formula, case, method, remark, result
bare RuO2(110), "ordered monolayer of the alcohol C8H18O (R-OH → RO* + H*, R = octyl, H* on a surface anion)", BEEF-vdW on rev-vdW-DF2 geometries, "not checked against measurements; r2SCAN+rVV10's magnetism here may be an artefact; a small difference, which magnifies errors; at one density or more, protons moved, so the layer isn't quite the equation's product; at one density or more, without spin, though the layer may be magnetic", "reaction energy per added molecule (on going from 3.40 to 5.10 per nm², negative if favourable) -0.7 eV"
unmodified tantalum (110), "ordered monolayer of C6H6O (R-OH → RO* + ½ H2, R = phenyl)", optB88-vdW on rev-vdW-DF2 geometries, "not checked against measurements; a small difference, which magnifies errors; at one density or more, a ring has leant over, and binds through its carbons", "reaction energy per added molecule (on going from 3.72 to 4.35 per nm², negative if favourable) -1.9 eV; reaction energy per added molecule (on going from 4.35 to 5.21 per nm², negative if favourable) -1.4 eV"
pristine anatase TiO2(101), "ordered monolayer of the alcohol C10H5F17O (R-OH → RO* + H*, R = 1H,1H,2H,2H-perfluorodecyl, H* on a surface anion)", optB88-vdW on rev-vdW-DF2 geometries, "not checked against measurements; a small difference, which magnifies errors; at one density or more, protons moved, so the layer isn't quite the equation's product", "reaction energy per added molecule (on going from 2.07 to 2.58 per nm², negative if favourable) -2.9 eV; reaction energy per added molecule (on going from 2.58 to 3.45 per nm², negative if favourable) -2.0 eV"
unmodified cobalt (0001), "ordered monolayer of the alcohol C12H26O (R-OH → RO* + ½ H2, R = dodecyl)", BEEF-vdW on rev-vdW-DF2 geometries, "not checked against measurements; a small difference, which magnifies errors", "reaction energy per added molecule (on going from 3.81 to 4.76 per nm², negative if favourable) -0.6 eV; reaction energy per added molecule (on going from 4.76 to 5.44 per nm², negative if favourable) -0.1 eV"
"m-HfO2(-111) (hydroxylated, terminal OH 2.3/nm², bridging OH 2.3/nm²)", "ordered monolayer of the silanetriol C4H12O3Si (O-H* + R-Si(OH)3 → O-Si(OH)2R* + H2O, R = butyl)", rev-vdW-DF2, "not checked against measurements; the silanes aren't cross-linked; a small difference, which magnifies errors; at one density or more, protons moved, so the layer isn't quite the equation's product; at one density or more, includes a rearrangement of the surface", "reaction energy per added molecule (on going from 2.29 to 4.58 per nm², negative if favourable) -0.9 eV"
"bare θ-TaN(0001), ending in Ta", "ordered monolayer of the phosphonic acid C8H19O3P (R-PO(OH)2 → RPO3H* + ½ H2, R = octyl)", r²SCAN+rVV10 on rev-vdW-DF2 geometries, "not checked against measurements; the uncoated surface has a lower, rebuilt form; a small difference, which magnifies errors; at one density or more, a head's P has sunk onto the metal, so it's no plain phosphonate; at one density or more, a packing that reacted further is lower, so the layer may not last; at one density or more, a proton has passed between the heads, so the equation gives their average form", "reaction energy per added molecule (on going from 3.36 to 3.84 per nm², negative if favourable) -6.6 eV; reaction energy per added molecule (on going from 3.84 to 4.48 per nm², negative if favourable) -3.1 eV"
unmodified platinum (111), "ordered monolayer of the carboxylic acid C12H24O3 (R-COOH → RCOO* + ½ H2, R = 11-hydroxyundecyl)", optB88-vdW on rev-vdW-DF2 geometries, "not checked against measurements; a small difference, which magnifies errors", "reaction energy per added molecule (on going from 3.75 to 4.28 per nm², negative if favourable) -2.0 eV; reaction energy per added molecule (on going from 4.28 to 5.00 per nm², negative if favourable) -1.6 eV"
unmodified aluminum (111), "ordered monolayer of the alkyne C20H38 (R-C≡CH → RCC* + ½ H2, R = octadecyl)", BEEF-vdW on rev-vdW-DF2 geometries, "not checked against measurements; a thicker slab binds a little more weakly; a small difference, which magnifies errors", "reaction energy per added molecule (on going from 3.63 to 4.15 per nm², negative if favourable) -1.4 eV; reaction energy per added molecule (on going from 4.15 to 4.84 per nm², negative if favourable) 0.4 eV"
unmodified copper (111), "ordered monolayer of the phosphonic acid C2H7O3P (R-PO(OH)2 → RPO3H* + ½ H2, R = ethyl)", optB88-vdW on rev-vdW-DF2 geometries, "not checked against measurements; a small difference, which magnifies errors", "reaction energy per added molecule (on going from 4.55 to 5.21 per nm², negative if favourable) -1.0 eV"
α-quartz SiO2(0001) with 9.7 geminal silanols per nm², "ordered monolayer of the silanetriol C7H10O3Si (O-H* + R-Si(OH)3 → O-Si(OH)2R* + H2O, R = benzyl)", r²SCAN+rVV10 on rev-vdW-DF2 geometries, "not checked against measurements; the silanes aren't cross-linked; a small difference, which magnifies errors; at one density or more, includes a rearrangement of the surface", "reaction energy per added molecule (on going from 3.25 to 4.87 per nm², negative if favourable) -0.8 eV"
bare wurtzite ZnO(10-10), "ordered monolayer of the phosphonic acid C11H26NO3P (R-PO(OH)2 → RPO3H* + H*, R = 11-aminoundecyl, H* on a surface anion)", optB88-vdW on rev-vdW-DF2 geometries, "not checked against measurements; a small difference, which magnifies errors; at one density or more, protons moved, so the layer isn't quite the equation's product", "reaction energy per added molecule (on going from 2.39 to 2.98 per nm², negative if favourable) -4.7 eV"
bare rutile SnO2(110), "ordered monolayer of the sulfonic acid C10H5F17O3S (R-SO3H → RSO3* + H*, R = 1H,1H,2H,2H-perfluorodecyl, H* on a surface anion)", optB88-vdW on rev-vdW-DF2 geometries, "not checked against measurements; sensitive to the slab's thickness; a small difference, which magnifies errors", "reaction energy per added molecule (on going from 1.86 to 2.33 per nm², negative if favourable) -4.5 eV; reaction energy per added molecule (on going from 2.33 to 3.11 per nm², negative if favourable) -2.1 eV"
unmodified rhodium (111), "ordered monolayer of the alkyne C8H6 (R-C≡CH → RCC* + ½ H2, R = phenyl)", BEEF-vdW on rev-vdW-DF2 geometries, "not checked against measurements; a small difference, which magnifies errors", "reaction energy per added molecule (on going from 3.22 to 4.02 per nm², negative if favourable) -2.0 eV; reaction energy per added molecule (on going from 4.02 to 4.60 per nm², negative if favourable) 0.8 eV"
adsorbate-free TiN(100), "ordered monolayer of the alcohol C4H10O (R-OH → RO* + ½ H2, R = butyl)", r²SCAN+rVV10 on rev-vdW-DF2 geometries, "not checked against measurements; a small difference, which magnifies errors", "reaction energy per added molecule (on going from 3.20 to 3.74 per nm², negative if favourable) -1.5 eV; reaction energy per added molecule (on going from 3.74 to 4.48 per nm², negative if favourable) -1.6 eV"